Computed values

surface reaction MoCl5* + SiI3* → MoCl4* + SiClI3* on an Si-terminated (10-11) slab of hexagonal MoSi2 by harmonic transition-state theory on rev-vdW-DF2 (remark: this method missed its lab check on barriers; the surface itself rearranges; the path may rise further; a much lower path may exist; only an estimate, as no saddle converged) → log10 of the backward rate constant in s⁻¹ (300 °C, per site at unit coverages) 4.2
the reaction HCOOH* → HCO* + OH* on Ru(0001) precovered with 2.0 CH2CHCHCH2 per nm², 1.02 nm² cell by harmonic transition-state theory on RPBE//rev-vdW-DF2 (remark: an adsorbed state may be short-lived) → log10 of the backward rate constant in s⁻¹ (300 °C, per site at unit coverages) 6.0
the reaction Ir(C2H4)2(Cp)* + O* → Ir(C2H4)2* + cyclo[CH(O)CHCHCHCH]* on Ir(100) by harmonic transition-state theory on rev-vdW-DF2 (remark: this method missed its lab check on barriers; a bond is so stretched that an adsorbate may be little more than its pieces; the path may rise further; only an estimate, as no saddle converged) → log10 of the backward rate constant in s⁻¹ (300 °C, per site at unit coverages) -18.4
transfer of one hydrogen atom from Si2H6* to the surface, leaving SiH3SiH2*, on Cl-modified NiSi(111) (Ni/Si-terminated, 6.9 preadsorbed Cl/nm²), cell cross-section 1.16 nm^2 by harmonic transition-state theory on r²SCAN+rVV10//rev-vdW-DF2 (remark: the same calculation in rev-vdW-DF2 missed its lab check on clean surfaces' barriers; the layer rearranges into a higher form than its reference, and a lower one may exist; the surface itself rearranges) → log10 of the backward rate constant in s⁻¹ (300 °C, per site at unit coverages) 9.8
reaction Rh(cod)(Cp)* + O* → Rh(cyclo[CCHCHCHCH])(cod)* + OH* on Rh(111), cod: 1,5-cyclooctadiene by harmonic transition-state theory on optB88-vdW//rev-vdW-DF2 (remark: the same calculation in rev-vdW-DF2 missed its lab check on barriers; an adsorbate's ring lies on the surface, and has nearly left its metal) → log10 of the backward rate constant in s⁻¹ (300 °C, per site at unit coverages) -10.7
reaction SiHCl3* → SiHCl2* + Cl* on Ru/Si-terminated CsCl-type RuSi(110) with 6.2 CO per nm² preadsorbed, cell cross-section 0.97 nm^2 by harmonic transition-state theory on r²SCAN+rVV10//rev-vdW-DF2 (remark: the same calculation in rev-vdW-DF2 missed its lab check on clean surfaces' barriers; the surface itself rearranges; DFT didn't follow the whole path) → log10 of the backward rate constant in s⁻¹ (300 °C, per site at unit coverages) -5.1
CH3OH(ads) → CH3(ads) + OH(ads) on Cl-covered Mo(110), initial Cl coverage 5.3 atoms nm⁻², cell cross-section 1.12 nm^2 by harmonic transition-state theory on optB88-vdW//rev-vdW-DF2 (remark: the same calculation in rev-vdW-DF2 missed its lab check on clean surfaces' barriers; the layer rearranges into a higher form than its reference, and a lower one may exist; a structure isn't fully relaxed; a lower path, on which other bonds change too, may exist) → log10 of the backward rate constant in s⁻¹ (300 °C, per site at unit coverages) -6.7
SiH2Cl2(ads) → SiH2Cl(ads) + Cl(ads) on CoSi2(111) (Si termination, Co precoverage 5.4 nm⁻²), cell cross-section 1.12 nm^2 by harmonic transition-state theory on rev-vdW-DF2 (remark: this method missed its lab check on clean surfaces' barriers; the barrier may be far too high, as the path may not begin at the reactant's lowest pose; the program warned about an electronic state) → log10 of the backward rate constant in s⁻¹ (300 °C, per site at unit coverages) -6.5, log10 of the reaction probability per collision from the gas (300 °C) -0.1
SiH2I2* → SiH2I* + I* on Si-terminated tetragonal WSi2(112) with 14.5 preadsorbed Si atoms/nm², cell cross-section 1.24 nm^2 by harmonic transition-state theory on r²SCAN+rVV10//rev-vdW-DF2 (remark: the same calculation in rev-vdW-DF2 missed its lab check on clean surfaces' barriers; an adsorbed state may be short-lived; the barrier may be far too high, as the path may not begin at the reactant's lowest pose; the search may have missed a lower arrangement of the layer) → log10 of the backward rate constant in s⁻¹ (300 °C, per site at unit coverages) -4.0